Calculated properties

Heusler MnPd2Al was studied in PBEsol, where its D(E) averaged from about 0.2 eV below to about 0.2 eV above EF equals 0.471 states/eV per atom, its mean Fermi speed equals 6.451 10⁵ m/s, its spin polarization near EF equals -19.70 % and its highest spin moment of any atom equals 3.718 μ_B. Experimentally, MnPd2Al (phase not stated) has an ordered moment of 4.4 μB (for Mn, disordered, neutron diffraction).

Within optB88-vdW, RuNi (R-3m) (ε_biax = +3% in the (0001) plane) is found to have a D(E) averaged from about 0.2 eV below to about 0.2 eV above EF of 1.509 states/eV per atom, a mean Fermi speed of 3.467 10⁵ m/s, an E(ε) − E(0) of 34.43 meV/atom and an average in-plane normal stress (+ tensile, − compressive) of 13.80 GPa.